DFT results

Cr(CO)$_6$ adsorbed on silicon (100)-(2×1) terminated with one Cl per dimer atom, adsorbed as the whole molecule, 0.85 per square nanometre; r²SCAN+rVV10; adsorbate net charge from Bader analysis -0.02 e; adsorption-induced change in vacuum level, ΔE$_{vac}$ 0.02 eV
SiClN(CH$_3$)$_2$ adsorbed on the Si-terminated Mo$_5$Si$_3$(110) surface; rev-vdW-DF2; q$_{ads}$ (Bader) -0.10 e; change in work function due to adsorption of one adsorbate per 1.01 nm² -0.32 eV; wavenumber of the stiffest harmonic adsorbate mode 3044 cm-1
cyclo[C(CH)CCHCHCH] adsorbed on Si-terminated IrSi(011) (axes b < a < c); rev-vdW-DF2; q$_{ads}$ (Bader) -1.44 e; change in work function due to adsorption of one adsorbate per 1.57 nm² -0.22 eV; wavenumber of the stiffest harmonic adsorbate mode 3129 cm-1
H$_2$O on alpha-cristobalite SiO$_2$(101) bearing 4.9 surface Si-H bonds per nm², adsorbed as the whole molecule, 0.61 per square nanometre; r²SCAN+rVV10; adsorbate net charge from Bader analysis -0.01 e; adsorption-induced change in vacuum level, ΔE$_{vac}$ -0.15 eV
MeOH adsorbed on fluorinated monoclinic HfO2(001), with 7.6 bridging F per nm², adsorbed as the whole molecule, 0.95 per square nanometre; r²SCAN+rVV10 (remark: one of several forms of this termination; the surface is metastable, as it has a lower form); adsorbate net charge from Bader analysis 0.06 e; adsorption-induced change in vacuum level, ΔE$_{vac}$ -0.64 eV
TiN(111) with 1 ML NH on the next N sites and adsorbed Si$_2$Cl$_6$, adsorbed as the whole molecule, 1.08 per square nanometre; r²SCAN+rVV10 (remark: an idealized termination); adsorbate net charge from Bader analysis -0.02 e; work function change upon adsorption 0.08 eV
Co(0001) with adsorbed SiF$_4$ and no other surface species or termination layer, adsorbed as the whole molecule, 1.19 per square nanometre; r²SCAN+rVV10; adsorbate net charge from Bader analysis -0.08 e; work function change upon adsorption -0.15 eV; adsorbate magnetic moment, Hirshfeld spin analysis, magnitude 0.04 μ_B
CHNH2 adsorbed on Al/Ni-terminated NiAl(110); rev-vdW-DF2; q$_{ads}$ (Bader) -1.04 e; change in work function due to adsorption of one adsorbate per 0.94 nm² -0.73 eV; wavenumber of the stiffest harmonic adsorbate mode 3347 cm-1
AlHCl adsorbate on the aluminum-terminated (001) face of θ-CuAl$_2$; rev-vdW-DF2; q$_{ads}$ (Bader) -0.07 e; change in work function due to adsorption of one adsorbate per 1.46 nm² 0.61 eV; wavenumber of the stiffest harmonic adsorbate mode 1409 cm-1
H2 adsorbed on Ru(0001) precovered with 1.9 acac per nm², 1.59 nm² cell, acac: acetylacetonate; rev-vdW-DF2 (remark: an adsorbed state may be short-lived); q$_{ads}$ (Bader) -0.05 e; adsorption-induced work function change 0.04 eV; wavenumber of the stiffest harmonic adsorbate mode 2267 cm-1
CH$_3$N(CH)CH adsorbate on Mo(110); rev-vdW-DF2; q$_{ads}$ (Bader) -1.12 e; change in work function due to adsorption of one adsorbate per 1.12 nm² -0.69 eV; wavenumber of the stiffest harmonic adsorbate mode 3047 cm-1
H(ads) on tetragonal MoSi$_2$(112) with Si termination and 3.2 Cl(ads) per nm² already present, slab cell with a surface area of 1.24 nm²; rev-vdW-DF2; q$_{ads}$ (Bader) -0.60 e; adsorption-induced work function change 0.07 eV; wavenumber of the stiffest harmonic adsorbate mode 2025 cm-1
AlH adsorbate on Rh(111); rev-vdW-DF2; q$_{ads}$ (Bader) 1.22 e; change in work function due to adsorption of one adsorbate per 1.01 nm² -0.03 eV; wavenumber of the stiffest harmonic adsorbate mode 1863 cm-1
methanol adsorbed on clean W(110), adsorbed as the whole molecule, 0.88 per square nanometre; r²SCAN+rVV10; adsorbate net charge from Bader analysis 0.00 e; work function change upon adsorption -0.81 eV
atomic N adsorbed on Ge(100)-(2×1), with one OH and one H on each dimer, and every OH on the same side of the row, coverage 0.78 per nm²; r²SCAN+rVV10 (remark: the gap nearly closes, so it's sensitive to the cell and method; at best metastable, as a reacted form is lower in r2SCAN+rVV10; a bond of the surface opens); adsorbate net charge from Bader analysis -1.26 e; adsorption-induced change in vacuum level, ΔE$_{vac}$ 0.20 eV; adsorbate magnetic moment, Hirshfeld spin analysis, magnitude 0.49 μ_B
TiBr$_4$ on O-precovered Ir(111) (quarter monolayer, fcc hollows, 2×2 periodicity), adsorbed as the whole molecule, 0.98 per square nanometre; r²SCAN+rVV10 (remark: at best metastable, as a reacted form is lower in r2SCAN+rVV10; a bond of the surface opens); adsorbate net charge from Bader analysis 0.30 e; work function change upon adsorption -0.03 eV
Ga(tBu)3 adsorbed on hydroxylated α-Al2O3(0001), with 15.3 bridging OH per nm², adsorbed as the whole molecule, 0.73 per square nanometre; r²SCAN+rVV10; adsorbate net charge from Bader analysis -0.01 e; adsorption-induced change in vacuum level, ΔE$_{vac}$ 0.34 eV
SiMe4 adsorbed on a free monolayer of h-BN, adsorbed as the whole molecule, 0.74 per square nanometre; r²SCAN+rVV10; adsorbate net charge from Bader analysis 0.00 e; adsorption-induced change in vacuum level, ΔE$_{vac}$ 0.01 eV
BuSH adsorbed on bare θ-TaN(0001), ending in Ta, adsorbed as the whole molecule, 1.12 per square nanometre; r²SCAN+rVV10 (remark: the surface is metastable, as it has a lower form; at best metastable, as a reacted form is lower in r2SCAN+rVV10); adsorbate net charge from Bader analysis -0.50 e; work function change upon adsorption -1.38 eV
HfCl$_4$/anatase-TiO$_2$(101), clean surface, adsorbed as the whole molecule, 0.86 per square nanometre; r²SCAN+rVV10; adsorbate net charge from Bader analysis 0.07 e; adsorption-induced change in vacuum level, ΔE$_{vac}$ 0.94 eV
atomic O adsorbed on Si-terminated C54-TiSi2(111); rev-vdW-DF2; q$_{ads}$ (Bader) -1.41 e; change in work function due to adsorption of one adsorbate per 1.36 nm² 0.07 eV; wavenumber of the stiffest harmonic adsorbate mode 664 cm-1
Ta(NMe2)5 adsorbed on β-Si3N4(0001) with 6.0 NH2 and 6.0 NH per nm², adsorbed as the whole molecule, 0.67 per square nanometre; r²SCAN+rVV10; adsorbate net charge from Bader analysis -0.01 e; adsorption-induced change in vacuum level, ΔE$_{vac}$ 0.14 eV
HCl adsorbed on Cl-precovered (8.1 nm⁻²) Si-terminated CoSi$_2$(111), slab cell with a surface area of 1.12 nm²; rev-vdW-DF2 (remark: the surface itself rearranges); q$_{ads}$ (Bader) -0.01 e; adsorption-induced work function change 0.36 eV; wavenumber of the stiffest harmonic adsorbate mode 2804 cm-1
BuOH adsorbed on diamond(100)-(2×1), with one H on each dimer atom, adsorbed as the whole molecule, 0.99 per square nanometre; r²SCAN+rVV10; adsorbate net charge from Bader analysis -0.01 e; adsorption-induced change in vacuum level, ΔE$_{vac}$ -0.03 eV
MeOH adsorbed on hydroxylated wurtzite ZnO(10-10), with 3.0 terminal OH, 3.0 bridging OH and 3.0 H2O per nm², coverage 0.75 per nm², intact; r²SCAN+rVV10; adsorbate net charge from Bader analysis -0.02 e; adsorption-induced change in vacuum level, ΔE$_{vac}$ -0.07 eV
COH adsorbed on the Al-terminated Al$_3$Ti(110) surface; rev-vdW-DF2; q$_{ads}$ (Bader) -1.63 e; change in work function due to adsorption of one adsorbate per 1.4 nm² 0.07 eV; wavenumber of the stiffest harmonic adsorbate mode 3378 cm-1
adsorbed Co(CO)$_3$(NO) on clean RuAl(110), adsorbed as the whole molecule, 1.00 per square nanometre; r²SCAN+rVV10 (remark: at best metastable, as a reacted form is lower in r2SCAN+rVV10); adsorbate net charge from Bader analysis -2.39 e; work function change upon adsorption 0.69 eV
SiH$_4$ on an a-InGaZnO$_4$ surface with an OH density of 6.9 nm⁻², adsorbed as the whole molecule, 0.86 per square nanometre; r²SCAN+rVV10 (remark: one small patch, and a learned potential made the glass; the surface is metastable, as it has a lower form); adsorbate net charge from Bader analysis 0.01 e; adsorption-induced change in vacuum level, ΔE$_{vac}$ -0.03 eV
cyclic fragment cyclo[CCCHCHCHCH] on Ru/Si-terminated RuSi(110) with CsCl-type structure; rev-vdW-DF2; q$_{ads}$ (Bader) -0.86 e; change in work function due to adsorption of one adsorbate per 0.97 nm² -0.62 eV; wavenumber of the stiffest harmonic adsorbate mode 3095 cm-1
CH$_3$NH on the mixed aluminum/cobalt-terminated CoAl (110) surface; rev-vdW-DF2; q$_{ads}$ (Bader) -0.66 e; change in work function due to adsorption of one adsorbate per 0.91 nm² -0.57 eV; wavenumber of the stiffest harmonic adsorbate mode 3333 cm-1
SiMe3F adsorbed on bare Cu(111), adsorbed as the whole molecule, 1.14 per square nanometre; r²SCAN+rVV10; adsorbate net charge from Bader analysis -0.06 e; work function change upon adsorption -0.94 eV
Mo$_2$N(001) slab (β phase, Mo/N termination) with Mo(NH$_3$)(CO)$_6$ adsorbed; rev-vdW-DF2; q$_{ads}$ (Bader) -2.12 e; change in work function due to adsorption of one adsorbate per 1.62 nm² 0.25 eV; wavenumber of the stiffest harmonic adsorbate mode 3454 cm-1